First-principles data

TbIr2Si2 in I4/mmm, (101) surface, ending in half a plane of Tb over Ir / DFT (r2SCAN) / outward relaxation of surface Tb atoms relative to the slab center -0.19 Å
(1 0 1) LiBeP surface in P4/nmm, tetragonal, outermost layer Li, subsurface Be / DFT (r2SCAN) / outward relaxation of surface Li atoms relative to the slab center -0.28 Å
(0001) Pt$_{2}$B surface in P6$_{3}$/mmc, hexagonal, outermost layer Pt, subsurface B / DFT (r2SCAN) / outward relaxation of surface Pt atoms relative to the slab center 0.03 Å
(1 1 0) RuNbO$_{4}$ surface in I4$_{1}$md, tetragonal, outermost layer 2 O, subsurface RuNb / DFT (r2SCAN) / outward relaxation of surface O atoms relative to the slab center 0.06 Å
NiWO$_{4}$ (nickel tungstate) in P2/c, monoclinic, (0 1 1) slab, outermost layer O, subsurface Ni / r2SCAN+U / outward relaxation of surface O atoms relative to the slab center -0.09 Å
BaCoS2 in P-1, (010) surface, ending in S over Ba / DFT (r2SCAN) / outward relaxation of surface S atoms relative to the slab center 0.01 Å
(1 0 1) ordered Zr$_{1.5}$Ti$_{0.5}$Bi surface in Immm, orthorhombic, outermost layer a half-occupied layer of Ti, subsurface Zr / DFT (r2SCAN) / outward relaxation of surface Ti atoms relative to the slab center -0.15 Å
(1 0 0) YRh$_{4}$B$_{4}$ surface in P4$_{2}$/nmc, tetragonal, outermost layer a half-occupied layer of Rh, subsurface B / DFT (r2SCAN) / outward relaxation of surface Rh atoms relative to the slab center -0.06 Å
(2 1 -1) ordered In$_{1.75}$Ga$_{0.25}$O$_{3}$ surface in C2/c, monoclinic, outermost layer 3 O, subsurface 2 O / DFT (r2SCAN) / outward relaxation of surface O atoms relative to the slab center 0.01 Å
Li2SnTeO6 in Pnn2, (010) surface, ending in O over 2 O / DFT (r2SCAN) / outward relaxation of surface O atoms relative to the slab center -0.53 Å
(0 0 1) CuHgSCl surface in Pmma, orthorhombic, outermost layer Cl, subsurface Cu$_{2}$Hg / r2SCAN+rVV10 / outward relaxation of surface Cl atoms relative to the slab center 0.02 Å
CaMg2Sb2 in P-3m1, (0001) surface, ending in Mg over Sb / r2SCAN+rVV10 / outward relaxation of surface Mg atoms relative to the slab center -0.23 Å
(1 0 0) A-site-ordered perovskite AgCu$_{3}$V$_{4}$O$_{12}$ surface, outermost layer a half-occupied layer of V, subsurface 4 O / DFT (r2SCAN) / outward relaxation of surface V atoms relative to the slab center -0.16 Å
(10-10) TmCuSi surface in P6$_{3}$/mmc, hexagonal, outermost layer CuSi, subsurface 2 Tm / DFT (r2SCAN) / outward relaxation of surface Cu atoms relative to the slab center -0.09 Å / outward relaxation of surface Si atoms relative to the slab center -0.07 Å
(0001) ilmenite-type silver antimonate surface, outermost layer Ag, subsurface 3 O / DFT (r2SCAN) / outward relaxation of surface Ag atoms relative to the slab center -0.28 Å
(1 1 0) HfTaSn surface in I4/mmm, tetragonal, outermost layer a half-occupied layer of Ta, subsurface HfSn / DFT (r2SCAN) / outward relaxation of surface Ta atoms relative to the slab center -0.65 Å